Simulation summary

## tetragonal Al₃P₂Sb [#115]
r2SCAN results
wavenumber of the lowest-lying optical phonon at the Brillouin zone centre (negative if imaginary): 56.80 cm^-1
isotropic average of the lattice thermal conductivity tensor at 300 K: 26.54 W/mK
κ_lat ⊥ c at 300 K: 33.36 W/mK
mean phonon thermal conductivity κph at 300 K, excluding phonon-isotope scattering: 26.80 W/mK

## tetragonal VTlCs₂Se₄ [#121], at 0.5 GPa
GW (G0W0 from r²SCAN) results
calculated VBM–CBM gap: 3.05 eV

## monoclinic NKN [#6]
PBEsol results
remark: doubtful: two programs disagree under PBEsol
wavenumber of the lowest-lying optical phonon at the Brillouin zone centre (negative if imaginary): 20.46 cm^-1

## fcc palladium, -1.6% biaxial strain in the (110) plane
PBEsol results
resistivity ρ at 300 K: 7.3 uOhm cm
expt.: unstrained Pd (Fm-3m): resistivity 10.8 μΩ cm (293 K)